DFT results

We ran r²SCAN+rVV10 on amorphous B50Si50 oxynitride with 15% N (remark: a learned potential made the glass; the cells have voids) and found that its harmonic specific heat at 500 K is 1.08 J g⁻¹ K⁻¹ and its harmonic specific heat at 600 K is 1.16 J g⁻¹ K⁻¹.